[rev-vdW-DF2] H2O adsorbed on Mo(110) precovered with 15.2 O per nm², 1.12 nm² cell (remark: the surface itself rearranges): shortest bond from adsorbate O to surface Mo = 2.25 Å, O-H bond length within the adsorbate = 0.98 Å